Calculations on orthorhombic Si2Ta3Ti (Cmmm, #65) with GGA-PBEsol yield a shear modulus of 125 GPa and a Young's modulus of 311 GPa.
Calculations on tetragonal Ca2Cl7Rb3 (I4/mmm, #139) with r2SCAN+rVV10 yield a shear modulus of 12 GPa and a Young's modulus of 30 GPa.
With r²SCAN, we obtain for monoclinic Nb4O10Rb (P2_1/c, #14) a shear modulus of 21 GPa and a Young's modulus of 54 GPa.
Calculations on tetragonal Be2Nb3 (P4/mbm, #127) with r²SCAN yield a shear modulus of 77 GPa and a Young's modulus of 201 GPa.